t-Hf0.5Zr0.5O2 (001) slab in vacuum (P42/nmc, 6 cation layers), indices in the a, b, c = 3.6, 3.6, 5.2 Å setting, Hf/Zr alternating plane by plane, after adsorption of 2 HCl per side per 26 Å² cell by r2SCAN+rVV10 (remark: not checked against measurements; sensitive to the arrangement of H) => magnitude of the vacuum potential step across the slab 0.00 eV, ionization potential change ΔI compared with the bare slab (bulk valence band top to vacuum level, both faces averaged) 1.00 eV
alpha-alumina in No. 167, V_Al-H_i complex, energetically preferred configuration in each charge state by DFT (r2SCAN) (remark: the spin is unsure; the supercell may bias an open shell's anisotropy; not checked against measurements) => minimum principal component of the elastic dipole tensor for q = 0 (positive = expansive) 1.2 eV, middle principal value of the elastic dipole tensor P_ij at q = 0 (positive = expands the crystal) 4.3 eV, largest principal value of the elastic dipole tensor in charge state 0 (positive for lattice expansion) 6.5 eV
clean Mo(110), bis(tert-butylimido)bis(dimethylamido)molybdenum adsorbed on a full inhibitor layer of acetylacetone (enol) (bound by Hacac → C5H7O2* + ½ H2; 3.3 per nm²), surface cell area 1.54 nm² by rev-vdW-DF2//r2SCAN+rVV10 (remark: not checked against measurements) => molecular ΔE_ads (negative for binding) -0.64 eV
gas-phase dissociation SbMe2(NCO)⁺ → SbMe2⁺ + NCO by ωB97M-V//ωB97X-D3(BJ) (remark: not checked against measurements) => E_diss at 0 K 2.41 eV
amorphous In-Ga-Zn-O (In:Ga:Zn = 5:1:3), O atom (bonded to 3 In and 1 Zn; 2.80 Å from the defect) at an O vacancy (charge 0; the missing O was bonded to 3 In and 1 Zn; nearest metals In at 1.7 Å, In at 1.8 Å, In at 2.7 Å, Zn at 2.7 Å and In at 3.6 Å) by DFT (r2SCAN) (remark: such values missed their lab check; a learned potential made the glass) => ¹⁷O quadrupole coupling constant (C_Q) 2.56 MHz, asymmetry η_Q of the quadrupole coupling tensor 0.86
α-cristobalite SiO2(101) with 4.9 single Si-OH groups per nm², reaction O-VOCl2* + H2O → O-VOCl(OH)* + HCl (co-reactant's ligand exchange; following O-H* + VOCl3 → O-VOCl2* + HCl; the grafted V is bonded to one O of the surface), 1.63 nm² supercell by r2SCAN+rVV10 => transition-state interatomic distance of the V–O bond made in the reaction 1.84 Å, transition-state interatomic distance of the H–O bond made in the reaction 1.06 Å, transition-state interatomic distance of the H–Cl bond made in the reaction 1.56 Å, TS bond length of the shorter of the two O–H bonds that are cleaved 1.20 Å, TS bond length of the longer of the two O–H bonds that are cleaved 1.41 Å, TS bond length of the V–Cl bond that is cleaved 2.94 Å
3-hexyne adsorbed on amorphous HfO2 with 6.7 OH per nm², coverage 0.84 per nm², intact by RPBE-D3//r2SCAN+rVV10 (remark: not checked against measurements; one small patch, and a learned potential made the glass) => E_ads (negative for stable adsorption) -0.91 eV
gas-phase dissociation BH3(NHMe2)⁺ → BH2(NHMe2) + H⁺ by ωB97M-V//ωB97X-D3(BJ) (remark: not checked against measurements) => E_diss at 0 K 8.98 eV
indium gallium zinc oxide (ZnInGaO4) in No. 160, As_In, ordered model, q = +2, n_def = 1×10²⁰ cm⁻³, without phonon-carrier scattering by HSE06 (partly with r2SCAN force constants) + T-matrix and Boltzmann transport (remark: the same calculation in r2SCAN missed its lab check on dopants that give free carriers; the defect's scattering is probably a little low; the real, disordered material conducts heat much less well) => average phonon-defect scattering rate at 0.5 THz due to force-constant changes only 0.018 ns⁻¹, average phonon-defect scattering rate at 1 THz due to force-constant changes only 0.25 ns⁻¹, average phonon-defect scattering rate at 1.5 THz due to force-constant changes only 1.2 ns⁻¹, average phonon-defect scattering rate at 2 THz due to force-constant changes only 4.5 ns⁻¹, average phonon-defect scattering rate at 3 THz due to force-constant changes only 65 ns⁻¹, average phonon-defect scattering rate at 4 THz due to force-constant changes only 82 ns⁻¹
SiCl3OC(CH3)(CHC(CH3)(O))(a) fragmentation to acac(a) + SiCl3(a) on (111)-oriented CoSi2 with a terminating layer of Si, acac: acetylacetonate by r2SCAN+rVV10//rev-vdW-DF2 (remark: not checked against measurements; a lower, chelated state may have been missed) => reaction energy with each species adsorbed separately -0.32 eV
perovskite phase of GdScO3, epitaxial (001) film, +1% in-plane biaxial strain, P21/m symmetry, axes a_pc ≤ b_pc by DFT (PBEsol) (remark: the same calculation in r2SCAN+rVV10 missed its lab check; r2SCAN+rVV10 missed a lab check of how strain shifts anatase's soft mode) => a-axis soft-mode frequency 166 1/cm, soft-mode frequency ω_s in the b direction 124 1/cm, c-axis soft-mode frequency 166 1/cm, fraction of the a-axis ionic permittivity due to the soft mode 0.30, soft-mode share of the b-axis lattice permittivity 0.56, relative weight of the soft mode in the phonon part of the permittivity (E ∥ c) 0.24
4H-silicon carbide, Si_C-V_C complex, 4H polytype, charge -1, spin 1/2, on the quasi-cubic site of C and the quasi-cubic site of C, about C1 symmetry, nucleus: Si with 4 Si at 2.17 to 2.22 Å, part of the defect, 3.35 Å from the atom with the most spin by PBEsol on HSE06 geometries (remark: the isotropic part lacks core polarization) => A_iso(²⁹Si) 3.46 MHz, anisotropic ²⁹Si hyperfine constant b (A∥ = a + 2b) 0.42 MHz